Within transition-state theory on r²SCAN+rVV10, the etch step (*Ge)3GeF + H2O(g) + H2O(g) → (*Ge)3Ge(OH) + HF(g) + H2O(g) (H2O replacing F, with a second H2O as the proton's relay) on Ge(111), with one F on each top Ge atom (1.25 nm² cell) (remark: this method missed its lab check on barriers; the products lie above the transition state) is found to have a base-10 logarithm of the forward rate constant in s⁻¹ at 25 °C, with the adsorbed state as the initial state of 10.0, a base-10 logarithm of the forward rate constant in s⁻¹ at 250 °C, with the adsorbed state as the initial state of 11.2 and a base-10 logarithm of the forward rate constant in s⁻¹ at 600 °C, with the adsorbed state as the initial state of 11.8.

The etch step (*Si)SiCl3 + Cl(g) → *Si• + SiCl4(g) (Cl• breaking the last Si-Si back bond; once the site has reacted with 2 Cl2) on Cl-terminated Si$_{0.5}$Ge$_{0.5}$(100)-(2×1) surface with one Cl per dimer atom (site where one silicon atom initially binds three chlorine atoms at 2.05, 2.06 and 2.06 Å and a second silicon at 2.46 Å, in-plane cell area 1.22 nm²) was studied in transition-state theory on HSE06-D3(BJ)//r²SCAN+rVV10 with a CCSD(T) cluster correction (remark: this method missed its lab check on barriers; includes the strain of a crowded layer; one random arrangement of the alloy; semilocal DFT tends to lower or remove radicals' barriers), where its base-10 logarithm of the forward rate constant in s⁻¹ at 25 °C, with the adsorbed state as the initial state equals 0.3, its base-10 logarithm of the forward rate constant in s⁻¹ at 250 °C, with the adsorbed state as the initial state equals 5.4 and its base-10 logarithm of the forward rate constant in s⁻¹ at 600 °C, with the adsorbed state as the initial state equals 8.2.

The reaction SiH3(NiPr2) → SiH3* + NiPr2* (dissociative adsorption) on bare Si(100) in the buckled-dimer p(2×2) phase (cell area 1.18 nm²) was studied in transition-state theory on r²SCAN+rVV10 (remark: this method missed its lab check on barriers; the path was followed in a higher electronic state), where its log_10 k(100 °C) for barrier crossing by the adsorbed reactant (k in s⁻¹) equals 8.8, its log_10 k(200 °C) for barrier crossing by the adsorbed reactant (k in s⁻¹) equals 9.6, its log_10 k(300 °C) for barrier crossing by the adsorbed reactant (k in s⁻¹) equals 10.1 and its log_10 k(400 °C) for barrier crossing by the adsorbed reactant (k in s⁻¹) equals 10.4.

Within transition-state theory on HSE06-D3(BJ)//r²SCAN+rVV10, the etch step (*O)2SiF2 + HF(g) + HF(g) → (*O)SiF3 + *OH + HF(g) (HF breaking the Si-O back bond, with a second HF as the proton's relay; once the site has reacted with 1 HF) on a-SiO$_2$ with 4.1 F atoms/nm² (1.45 nm² slab cell, reaction at the Si with starting bonds of 1.56 and 1.57 Å to F and 1.60 and 1.60 Å to O, of which the 1.60 Å one is cleaved) (remark: r2SCAN+rVV10 missed its lab check on barriers; a higher saddle may lie on the way; one patch of a glass that a learned potential made; one site of one small amorphous model; the surface is metastable, as it has a lower form) is found to have a log10 of the forward rate constant (s⁻¹) at 25 °C, starting from the adsorbed reactant of -2.6, a log10 of the forward rate constant (s⁻¹) at 250 °C, starting from the adsorbed reactant of 3.5 and a log10 of the forward rate constant (s⁻¹) at 600 °C, starting from the adsorbed reactant of 6.7.

Within transition-state theory on rev-vdW-DF2//r²SCAN+rVV10, the etch step *RuO3 + *F → RuO3F(g) (the Ru is an adatom, and takes F from the terrace) on Ru(10-10) with 1.1 F per nm² on its terrace (0.92 nm² cell) (remark: not checked against measurements; its electronic state is in doubt; r2SCAN+rVV10's magnetism here may be an artefact; the products lie above the transition state) is found to have a log10 of the rate constant for crossing the barrier from the initial state, in s⁻¹, at 25 °C of 7.7, a log10 of the rate constant for crossing the barrier from the initial state, in s⁻¹, at 250 °C of 9.8 and a log10 of the rate constant for crossing the barrier from the initial state, in s⁻¹, at 600 °C of 11.0.

The reaction MeOH → OMe* + H* (dissociative adsorption) on bare InAs(110) surface (1.57 nm² supercell) was studied in transition-state theory on r²SCAN+rVV10 (remark: this method missed its lab check on barriers), where its base-10 logarithm of the rate constant (s⁻¹) at 400 °C, with the adsorbed state as the initial state equals 2.1.

Within transition-state theory on r²SCAN+rVV10, the reaction BH2* → BH* + H* (decomposition of an adsorbed fragment; the group's H moves to a surface C atom that is bonded to its site) at the two atoms of one dimer (C-BH2 and bare C) on otherwise H-covered diamond(001)-2×1 (1.01 nm² supercell) (remark: this method missed its lab check on barriers; the surface rearranged as it relaxed) is found to have a log10 of the rate constant in s⁻¹ at 700 °C of 7.5, a log10 of the rate constant in s⁻¹ at 900 °C of 8.5 and a log10 of the rate constant in s⁻¹ at 1100 °C of 9.2.

Within transition-state theory on HSE06-D3(BJ)//r²SCAN+rVV10 with a CCSD(T) cluster correction, the etch step (*N)2(*NH)SnF + HF(g) + H2O(g) → (*N)2SnF2···*NH2 + H2O(g) (HF adding across the Sn-N back bond (to *NH), with H2O as the proton's relay; Sn in place of the reacting Si atom) on NH$_2$/NH-terminated β-Si$_3$N$_4$(0001) (6.0 NH$_2$/nm², 6.0 NH/nm²) (cell area 1.50 nm²) (remark: r2SCAN+rVV10 missed its lab check on barriers; a lower path may exist) is found to have a log10 of the forward rate constant (s⁻¹) at 25 °C, starting from the adsorbed reactant of -10.6, a log10 of the forward rate constant (s⁻¹) at 250 °C, starting from the adsorbed reactant of -0.9 and a log10 of the forward rate constant (s⁻¹) at 600 °C, starting from the adsorbed reactant of 4.2.